First-principles data

Ti4Hf2Ir4Co2Al3Ga (Fmm2)
functional: r²SCAN
ρ: 11.11 g/cc
mean nearest-neighbour distance: 2.624 Å
lattice parameter along the a axis: 8.168 Å
b lattice parameter: 8.171 Å
unit-cell edge length c: 14.21 Å
average bond length from Al to its 13 closest atoms: 2.799 Å

intermetallic Nb6Zn2MgIn3 (#107)
functional: r²SCAN
ρ: 8.086 g/cc
mean nearest-neighbour distance: 2.846 Å
lattice parameter along the a axis: 4.101 Å
unit-cell edge length c: 25.81 Å
average bond length from In to its 12 closest atoms: 3.008 Å
average bond length from Mg to its 12 closest atoms: 3.014 Å

manganese iron cobalt germanide (Mn6Fe3Co2Ge) (#65)
functional: GGA-PBEsol
ρ: 8.493 g/cc
mean nearest-neighbour distance: 2.417 Å
lattice parameter along the a axis: 3.975 Å
b lattice parameter: 11.95 Å
unit-cell edge length c: 5.661 Å
average bond length from Co to its 8 closest atoms: 2.421 Å

intermetallic Ag3Pd2Sn (#5)
functional: r²SCAN
ρ: 10.62 g/cc
mean nearest-neighbour distance: 2.800 Å
lattice parameter along the a axis: 8.761 Å
b lattice parameter: 5.105 Å
unit-cell edge length c: 5.570 Å
cell angle beta (conventional cell): 124.7 deg

Mn4Co5Cu3Al4 (P-43m)
functional: GGA-PBEsol
ρ: 7.236 g/cc
mean nearest-neighbour distance: 2.458 Å
lattice parameter along the a axis: 5.714 Å
average bond length from Co to its 8 closest atoms: 2.469 Å
average bond length from Cu to its 8 closest atoms: 2.483 Å

hafnium titanium germanide (Hf2TiGe2) (#127)
functional: r²SCAN
ρ: 10.21 g/cc
mean nearest-neighbour distance: 2.648 Å
lattice parameter along the a axis: 6.911 Å
unit-cell edge length c: 3.748 Å
average bond length from Ge to its 9 closest atoms: 2.740 Å

zinc cobalt fluoride (Zn3CoF8) (#12)
functional: r²SCAN
ρ: 4.863 g/cc
mean nearest-neighbour distance: 2.015 Å
lattice parameter along the a axis: 9.395 Å
b lattice parameter: 6.307 Å
unit-cell edge length c: 4.692 Å
cell angle beta (conventional cell): 90.11 deg

Pb2Si4CGe5 (#146)
functional: r²SCAN
ρ: 5.963 g/cc
mean nearest-neighbour distance: 2.295 Å
lattice parameter along the a axis: 6.274 Å
unit-cell edge length c: 22.11 Å
average bond length from Pb to its 4 closest atoms: 2.850 Å

Sr4As2ClBr (P2/m)
functional: HSE
ρ: 3.926 g/cc
mean nearest-neighbour distance: 3.124 Å
lattice parameter along the a axis: 7.763 Å
b lattice parameter: 4.536 Å
unit-cell edge length c: 7.857 Å
cell angle beta (conventional cell): 109.7 deg

Mg2LaPrPt2In6 (#25)
functional: GGA-PBEsol
ρ: 8.713 g/cc
mean nearest-neighbour distance: 2.788 Å
lattice parameter along the a axis: 4.339 Å
b lattice parameter: 8.277 Å
unit-cell edge length c: 7.470 Å
average bond length from La to its 13 closest atoms: 3.420 Å

intermetallic LaPrLi2In10 (#139)
functional: GGA-PBEsol
ρ: 7.093 g/cc
mean nearest-neighbour distance: 2.938 Å
lattice parameter along the a axis: 6.700 Å
unit-cell edge length c: 15.04 Å
average bond length from La to its 12 closest atoms: 3.314 Å
average bond length from Pr to its 12 closest atoms: 3.283 Å

VGe3O8 (#71)
functional: r²SCAN
ρ: 5.798 g/cc
mean nearest-neighbour distance: 1.890 Å
lattice parameter along the a axis: 5.824 Å
b lattice parameter: 6.231 Å
unit-cell edge length c: 6.264 Å
average bond length from Ge to its 6 closest atoms: 1.895 Å